| Compound | System | Functional | Remark | Equilibrium charge state for E_F = E_VBM of 4H-SiC [e] | Stable defect charge in the n-type limit (E_F = E_CBM) of 4H-SiC [e] |
|---|---|---|---|---|---|
| a C vacancy near the interface of SiO2 on 4H-SiC(11-20) | 5.3 Å into the 4H-SiC from interface 1, at a site bonded to 4 Si | r2SCAN | one site in one model; shallow levels aren't counted | 2 | -2 |